First-principles data

Q: What does r2SCAN give for the (100) surface of WRuNi2 [I4/mmm] (3.6 Å film)?
A: The WF is 4.72 eV.

Task: estimate the MS-PBEl result for YHf5In8 [P4/mbm] (far pair).
Answer: N(E) within ~0.4 eV of E_F 0.635 states/eV per atom

Q: What does AM05 give for NbV2Ru6Zn3 [Immm]?
A: The N(E) within ~0.4 eV of E_F is 0.832 states/eV per atom.

Task: estimate the PBEsol result for Ti3IrCo2 [P-3m1].
Answer: elastic tensor component C13 141.7 GPa, elastic tensor component C33 306.0 GPa, elastic tensor component C44 62.64 GPa, maximum spin magnetic moment on a single atom 1.192 μB, isotropic Poisson ratio (VRH) 0.344 and longitudinal wave speed c_L in a polycrystal 5.586 km s⁻¹

Task: estimate the r2SCAN result for the (110) surface of Co3Al2Si [P4/mmm] (7.9 Å film).
Answer: net spin moment 0.02 μ_B/atom

Task: estimate the HSE12 result for the neutral point defect V_Nb (site 3 of 3) in TiNb5C3 [R3] (36-atom cell).
Answer: N(E) within ~0.4 eV of E_F 0.388 states/eV per atom

Task: estimate the LDA result for the neutral point defect F_i in tetragonal BaWO4 (24-atom cell, from the pure elements) (remark: doubtful: it includes the strain energy of another functional's geometry).
Answer: formation energy -1.25 eV

Task: estimate the GW (G₀W₀@r2SCAN) result for the (100) surface of Be2SnSiP4 [I-4] (5.2 Å film).
Answer: calculated band gap E_g 1.11 eV

Q: What does PBEsol give for the neutral point defect V_Mo (next to 5 S and 1 Te) in a sheet of Mo3S5Te (27-atom cell, from the pure elements)?
A: The formation energy is 6.46 eV.

Task: estimate the HSE06 result for the (100) surface of Sc2Zn2Sn [P4/mbm] (6.8 Å film) (remark: doubtful: it includes the strain energy of another functional's geometry).
Answer: surface energy 1.23 J/m²

Task: estimate the r2SCAN result for RhCo5Ni2 [Pmmn].
Answer: calculated band gap E_g 0.00 eV

Task: estimate the PET-MAD-S 1.6+D3(BJ) (machine-learned potential) result for Po6Bi5AsSe3 [Cm].
Answer: bulk modulus B_0 31 GPa